DFT results

Crystal & Space group & Case & Functional & Remark & Te 3d core-level binding energy shift relative to substitutional Te on the Si site in charge state +2 [eV] & Initial-state component of the Te 3d XPS chemical shift, referenced to tellurium substituting for silicon in the +2 charge state [eV] & Te 3d XPS shift due to final-state effects (referenced to tellurium substituting for silicon in the +2 charge state) [eV] \\
\hline
diamond cubic Si & Fd$\bar{3}$m & Te–N complex (Te$_{Si}$–N$_{Si}$), charge +1, atom: Te with 3 Si at 2.57 Å and 1 N at 3.11 Å, part of the defect & r2SCAN ΔSCF & such values missed their lab check, which had only other elements; one k-point can split like atoms by about 0.3 eV & -1.03 & -1.16 & 0.13 \\